Q: What does r2SCAN+rVV10 give for rhombohedral Sb<sub>2</sub>Te<sub>2</sub>Se(0001) covered by orthorhombic CaSO<sub>4</sub>(100)?
A: The interfacial work of separation is 0.240 J/m2, the minimum interfacial distance is 3.27 Å and the interface dipole potential step ΔV is -0.0503 eV.

Q: What does r2SCAN+rVV10 give for TiO<sub>2</sub>(112) (I4<sub>1</sub>/amd) covered by hexagonal GaN(11-20)?
A: The interfacial work of separation is 1.98 J/m2, the minimum interfacial distance is 1.85 Å and the interface dipole potential step ΔV is -0.856 eV.

Q: What does r2SCAN+rVV10 give for P63/mmc Ti(0001) on F-43m ZnS(111)B, fit 3 (remark: this method failed a lab check: work of separation)?
A: The interfacial work of separation is 3.24 J/m2.

Task: estimate the r2SCAN+rVV10 result for tetragonal SnO<sub>2</sub>(110) covered by NaCl-type LaBi(100) (remark: this method failed a lab check: work of separation).
Answer: interfacial work of separation 1.45 J/m2

Task: estimate the r2SCAN+rVV10 result for F-43m ZnTe(110) on Ia-3 Dy2O3(110).
Answer: interfacial work of separation 0.574 J/m2, minimum interfacial distance 1.95 Å and interface dipole potential step ΔV 1.59 eV

Task: estimate the r2SCAN+rVV10 result for cubic Li<sub>2</sub>AgSb(110) covered by B3 BeTe(110).
Answer: interfacial work of separation 0.341 J/m2, minimum interfacial distance 2.36 Å and interface dipole potential step ΔV 0.179 eV

Q: What does r2SCAN+rVV10 give for tetragonal ZnF<sub>2</sub>(100) covered by cubic FeCo(110) (remark: this method failed a lab check: work of separation)?
A: The interfacial work of separation is 1.17 J/m2.

Task: estimate the r2SCAN+rVV10 result for hexagonal InGaO<sub>3</sub>(0001) covered by hexagonal Zr<sub>3</sub>Al<sub>3</sub>C<sub>5</sub>(0001) (remark: this method failed a lab check: work of separation).
Answer: interfacial work of separation 2.66 J/m2